Formula & Space group & Case & Functional & Remark & Result \\
\hline
hexagonal La2O3 & P-3m1 & Si on La's site next to Zr on La's site, charge +1, spin 1/2, about Cs symmetry, nucleus: O with 1 Si at 1.65 Å, 1 Zr at 2.45 Å and 2 La at 2.62 Å, 2.45 Å from the atom with the most spin & DFT-HSE06 & this charge is never the stable one & ¹⁷O A$_{iso}$ -17.0 MHz; A$_{dip}$(¹⁷O) (A∥ = A$_{iso}$ + 2A_dip) -1.08 MHz; eQV_zz/h at the ¹⁷O nucleus -3.03 MHz; asymmetry parameter of the electric-field-gradient (EFG) tensor 0.22; net spin within the atom's Voronoi cell 0.043 electrons; site-projected net spin of s character (PAW sphere) 0.002 electrons \\
alpha-aluminum oxide & R$\bar{3}$c & nearest-neighbor Cl$_{O}$–Zr$_{Al}$ pair, charge 0, spin 1, about C1 symmetry, nucleus: O with 3 Al at 1.78 to 1.92 Å and 1 Zr at 2.11 Å, 2.11 Å from the atom with the most spin & DFT-HSE06 & the ground state is unsure & ¹⁷O A$_{iso}$ -1.22 MHz; A$_{dip}$(¹⁷O) (A∥ = A$_{iso}$ + 2A_dip) 2.52 MHz; net spin within the atom's Voronoi cell 0.105 electrons; site-projected net spin of p character (PAW sphere) 0.026 electrons \\
periclase (magnesia) & - & nearest-neighbor N$_{O}$–V$_{O}$ pair, charge +2, spin 1/2, about C2 symmetry, nucleus: O with 6 Mg at 2.09 to 2.12 Å, 3.02 Å from the atom with the most spin, mean of 2 alike & DD-PBE0 on HSE06 geometries & - & ¹⁷O A$_{iso}$ -3.98 MHz; A$_{dip}$(¹⁷O) (A∥ = A$_{iso}$ + 2A_dip) -3.03 MHz; eQV_zz/h at the ¹⁷O nucleus -0.24 MHz; net spin within the atom's Voronoi cell 0.015 electrons \\
monoclinic hafnia & P2$_{1}$/c & nearest-neighbor In$_{Hf}$–Lu$_{Hf}$ pair, charge -1, spin 1/2, about C1 symmetry, nucleus: O with 2 Hf at 2.00 to 2.09 Å and 1 Lu at 2.15 Å, 2.83 Å from the atom with the most spin & DD-PBE0 on HSE06 geometries & this charge is never the stable one & ¹⁷O A$_{iso}$ -4.59 MHz; A$_{dip}$(¹⁷O) (A∥ = A$_{iso}$ + 2A_dip) -4.36 MHz; eQV_zz/h at the ¹⁷O nucleus 1.02 MHz; net spin within the atom's Voronoi cell 0.024 electrons \\
cubic yttria & - & Zn$_{Y}$ center, charge +1, spin 1, on the Y site with 6 O at a mean 2.28 Å, about C2 symmetry, nucleus: O with 1 Zn at 2.17 Å and 3 Y at 2.32 to 2.38 Å, 2.94 Å from the atom with the most spin, mean of 2 alike & DD-PBE0 on HSE06 geometries & a lower, rearranged state exists & ¹⁷O A$_{iso}$ -5.20 MHz; A$_{dip}$(¹⁷O) (A∥ = A$_{iso}$ + 2A_dip) 3.20 MHz; eQV_zz/h at the ¹⁷O nucleus -3.62 MHz; net spin within the atom's Voronoi cell 0.071 electrons \\
IGZO & P2/m & nearest-neighbor Li$_{Zn}$–Li$_{Zn}$ pair, Ga and Zn ordered in rows, charge -1, spin 1/2, about Cs symmetry, nucleus: O with 1 Ga at 1.89 Å and 2 Li at 2.01 Å, with the most spin & PBEsol on HSE06 geometries & - & ¹⁷O A$_{iso}$ -25.2 MHz; A$_{dip}$(¹⁷O) (A∥ = A$_{iso}$ + 2A_dip) -98.7 MHz; eQV_zz/h at the ¹⁷O nucleus -10.8 MHz; net spin within the atom's Voronoi cell 0.669 electrons \\
m-zirconium dioxide & - & nearest-neighbor C$_{O}$–Sc$_{Zr}$ pair, charge +1, spin 1, on the O site with 3 Zr at a mean 2.09 Å, about C1 symmetry, nucleus: O with 4 Zr at 2.12 to 2.33 Å, 2.59 Å from the atom with the most spin & DD-PBE0 on HSE06 geometries & - & ¹⁷O A$_{iso}$ -11.1 MHz; A$_{dip}$(¹⁷O) (A∥ = A$_{iso}$ + 2A_dip) -2.78 MHz; eQV_zz/h at the ¹⁷O nucleus -0.94 MHz; net spin within the atom's Voronoi cell 0.040 electrons \\
zinc-blende GaP & F-43m & O on P's site next to Si on Ga's site, charge +1, spin 1/2, about Cs symmetry, nucleus: O with 1 Si at 1.64 Å and 1 Ga at 2.00 Å, part of the defect, 2.96 Å from the atom with the most spin & PBEsol on HSE06 geometries & this charge is never the stable one & ¹⁷O A$_{iso}$ -144 MHz; A$_{dip}$(¹⁷O) (A∥ = A$_{iso}$ + 2A_dip) -4.23 MHz; eQV_zz/h at the ¹⁷O nucleus -4.98 MHz; net spin within the atom's Voronoi cell 0.084 electrons \\
rutile titania & P4$_{2}$/mnm & Pd$_{Ti}$ center, charge +1, spin 1/2, about C1 symmetry, nucleus: O with 1 Pd at 1.94 Å and 2 Ti at 2.16 to 2.19 Å, with the most spin & DFT-HSE06 & a lower, rearranged state exists & ¹⁷O A$_{iso}$ -54.0 MHz; A$_{dip}$(¹⁷O) (A∥ = A$_{iso}$ + 2A_dip) -123 MHz; eQV_zz/h at the ¹⁷O nucleus -10.9 MHz; asymmetry parameter of the electric-field-gradient (EFG) tensor 0.84; net spin within the atom's Voronoi cell 0.831 electrons; site-projected net spin of s character (PAW sphere) 0.013 electrons \\
zircon-type hafnium orthosilicate & - & nearest-neighbor Al$_{Si}$–Ti$_{Hf}$ pair, charge 0, spin 1/2, about Cs symmetry, nucleus: O with 1 Si at 1.63 Å and 2 Hf at 2.11 to 2.29 Å, 2.85 Å from the atom with the most spin, mean of 2 alike & DFT-HSE06 & - & ¹⁷O A$_{iso}$ -3.22 MHz; A$_{dip}$(¹⁷O) (A∥ = A$_{iso}$ + 2A_dip) -3.65 MHz; net spin within the atom's Voronoi cell 0.018 electrons; site-projected net spin of s character (PAW sphere) 0.001 electrons; site-projected net spin of p character (PAW sphere) 0.017 electrons \\
rutile germania & P4$_{2}$/mnm & Hg$_{Ge}$ center, charge +1, spin 1/2, about D2h symmetry, nucleus: O with 2 Ge at 1.83 Å and 1 Hg at 2.08 Å, 2.08 Å from the atom with the most spin, mean of 2 alike & PBEsol on HSE06 geometries & - & ¹⁷O A$_{iso}$ -76.4 MHz; A$_{dip}$(¹⁷O) (A∥ = A$_{iso}$ + 2A_dip) -33.6 MHz; eQV_zz/h at the ¹⁷O nucleus 8.96 MHz; net spin within the atom's Voronoi cell 0.202 electrons \\
α-quartz silicon dioxide & P3$_{2}$21 & nearest-neighbor Al$_{Si}$–Na$_{i}$ pair, charge -1, spin 1/2, about C1 symmetry, nucleus: O with 2 Si at 1.59 to 1.73 Å and 1 Na at 2.43 Å, 1.73 Å from the atom with the most spin & r²SCAN on HSE06 geometries & this charge is never the stable one; in a test radical the isotropic part was over 25% off the all-electron value & ¹⁷O A$_{iso}$ -28.2 MHz; A$_{dip}$(¹⁷O) (A∥ = A$_{iso}$ + 2A_dip) -2.52 MHz \\
ordered Hf$_{0.5}$Zr$_{0.5}$O$_{2}$ & Pc & nearest-neighbor La$_{Hf}$–V$_{O}$ pair, polar orthorhombic phase, Hf and Zr in alternate (001) planes, charge -2, spin 1/2, on the O site with 2 Hf and 1 Zr at a mean 2.11 Å, about C1 symmetry, nucleus: O with 2 Zr at 2.04 to 2.12 Å and 1 Hf at 2.07 Å, 6.22 Å from the atom with the most spin & DD-PBE0 on HSE06 geometries & - & ¹⁷O A$_{iso}$ -6.72 MHz; A$_{dip}$(¹⁷O) (A∥ = A$_{iso}$ + 2A_dip) -2.88 MHz; eQV_zz/h at the ¹⁷O nucleus 1.23 MHz; net spin within the atom's Voronoi cell 0.037 electrons \\
tetragonal SrTiO3 & I4/mcm & Au on Ti's site, charge -2, spin 1/2, about C1 symmetry, nucleus: O with 1 Ti at 1.75 Å, 1 Au at 2.31 Å and 3 Sr at 2.45 to 3.08 Å, 2.31 Å from the atom with the most spin & DFT-HSE06 & this charge is never the stable one; some of the distortion may be the host's own & ¹⁷O A$_{iso}$ 7.71 MHz; A$_{dip}$(¹⁷O) (A∥ = A$_{iso}$ + 2A_dip) -0.32 MHz; eQV_zz/h at the ¹⁷O nucleus -1.49 MHz; asymmetry parameter of the electric-field-gradient (EFG) tensor 0.60; net spin within the atom's Voronoi cell -0.005 electrons; site-projected net spin of s character (PAW sphere) -0.001 electrons \\
rutile stannic oxide & P4$_{2}$/mnm & Au$_{Sn}$ center, charge 0, spin 1/2, about C2h symmetry, nucleus: O with 1 Au at 2.02 Å and 2 Sn at 2.09 Å, 2.02 Å from the atom with the most spin, mean of 2 alike & PBEsol on HSE06 geometries & - & ¹⁷O A$_{iso}$ -18.5 MHz; A$_{dip}$(¹⁷O) (A∥ = A$_{iso}$ + 2A_dip) -3.79 MHz; eQV_zz/h at the ¹⁷O nucleus 9.05 MHz; net spin within the atom's Voronoi cell 0.022 electrons \\
4H-SiC & P63mc & Ti on Si's site next to interstitial O, 4H polytype, charge -1, spin 1/2, on the quasi-cubic site of Si, about Cs symmetry, nucleus: O with 1 C at 1.40 Å, 1 Si at 1.62 Å and 1 Ti at 1.95 Å, part of the defect, 1.95 Å from the atom with the most spin & DFT-HSE06 & this charge is never the stable one; sensitive to the k-mesh & ¹⁷O A$_{iso}$ -20.9 MHz; A$_{dip}$(¹⁷O) (A∥ = A$_{iso}$ + 2A_dip) -0.86 MHz; eQV_zz/h at the ¹⁷O nucleus -7.13 MHz; asymmetry parameter of the electric-field-gradient (EFG) tensor 0.77; net spin within the atom's Voronoi cell 0.007 electrons; site-projected net spin of s character (PAW sphere) 0.002 electrons \\
β-gallium(III) oxide & - & nearest-neighbor Li$_{Ga}$–Si$_{Ga}$ pair, charge 0, spin 1/2, on the Ga site with 4 O at a mean 1.84 Å and the Ga site with 4 O at a mean 1.84 Å, about C1 symmetry, nucleus: O with 3 Ga at 1.85 to 1.99 Å, 2.53 Å from the atom with the most spin & PBEsol on HSE06 geometries & - & ¹⁷O A$_{iso}$ -21.1 MHz; A$_{dip}$(¹⁷O) (A∥ = A$_{iso}$ + 2A_dip) -27.2 MHz; eQV_zz/h at the ¹⁷O nucleus 2.93 MHz; net spin within the atom's Voronoi cell 0.168 electrons \\
zirconium orthosilicate & I4$_{1}$/amd & nearest-neighbor V$_{O}$–V$_{O}$ pair, charge +1, spin 1/2, about C2v symmetry, nucleus: O with 1 Si at 1.65 Å and 2 Zr at 2.15 to 2.29 Å, 1.65 Å from the atom with the most spin, mean of 2 alike & DFT-HSE06 & - & ¹⁷O A$_{iso}$ -1.98 MHz; A$_{dip}$(¹⁷O) (A∥ = A$_{iso}$ + 2A_dip) -4.59 MHz; eQV_zz/h at the ¹⁷O nucleus -2.59 MHz; asymmetry parameter of the electric-field-gradient (EFG) tensor 0.34; net spin within the atom's Voronoi cell 0.027 electrons; site-projected net spin of p character (PAW sphere) 0.019 electrons \\